Crystal	Space group	Functional	Calculated smallest direct band-gap energy Eg,dir [eV]	Volumetric mass density [g/cm³]
tetragonal NaYNH	P4/mmm	HSE06	2.09	3.78